Simulation summary

* N1 Ti1 in Fm-3m, no. 225, uniaxial tension along [111] superimposed on a constant hydrostatic pressure of 8 GPa, other stress components relaxed, stress and strain relative to the hydrostatic state: r²SCAN transverse strain (along [1-10], at 1% tensile strain) -0.3 %, transverse strain (along [1-10], at 2.5% tensile strain) -0.6 %, transverse strain (along [1-10], at 5% tensile strain) -1.2 %, transverse strain (along [1-10], at 7.5% tensile strain) -1.7 %, transverse strain (along [1-10], at 10% tensile strain) -2.2 %, transverse strain (along [1-10], at 12.5% tensile strain) -2.6 %
* Cu in Fm-3m, no. 225, [110] compression with full transverse and shear relaxation: r²SCAN (remark: past the first instability in r2SCAN) transverse strain (along [001], at 8% compressive strain) 5.8 %, transverse strain (along [001], at 10% compressive strain) 7.3 %, transverse strain (along [001], at 12% compressive strain) 8.4 %, transverse strain (along [001], at 14% compressive strain) 9.7 %, transverse strain (along [001], at 16% compressive strain) 10.6 %, transverse strain (along [001], at 18% compressive strain) 12.0 %